Calculated properties

crystal, symmetry, functional, G [GPa], Young's modulus of elasticity [GPa]
MoRe3C2, P-6m2, r2SCAN, 259, 639
BaCuTiTe3, Cmcm, PBEsol, 23, 60
ZnWS4, I-4, r²SCAN+rVV10, 16, 38
Fe2Sn13, P-1, r2SCAN, 18, 48
(NO2)Zr2(PO4)F6, I41md, r2SCAN, 11, 30
SnAt2, P-3m1, r2SCAN, 6, 15
CaScTe2, P63/mmc, r²SCAN+rVV10, 31, 78
CrSeI, P3m1, r²SCAN+rVV10, 19, 48
Li2NiGeO4, Imma, r²SCAN+U, 96, 237
BiMn2O6, P-31m, r²SCAN+U, 90, 231
NiRh2Pd2CdZn4, P4/mmm, r2SCAN, 65, 172
In2RuVO8, P2/c, r2SCAN, 67, 179
Hf2Ni3Si4, Cmce, r2SCAN, 105, 266
SmFe10Al2, Immm, r2SCAN, 70, 176
CdPo, P63mc, PBEsol, 11, 29
Hf2Ti3Co8In3, Pm-3m, r2SCAN, 86, 218
CuHfO3, P63/mmc, r²SCAN+U, 66, 179
Ba4SnIr2O12, R-3m, r2SCAN, 61, 155
Co3NiPdPtCu4, P4/mmm, r2SCAN, 74, 196
GaNbO4, I41/a, r2SCAN, 72.3, 196
LiMg2BiTe, I212121, r²SCAN+rVV10, 17, 45
CuFeO2, I-4m2, r²SCAN+U, 16, 45
CaHf(BO3)2, R-3, r2SCAN, 62, 159
Hf3W3Tc3Zn, P4mm, r2SCAN, 101, 260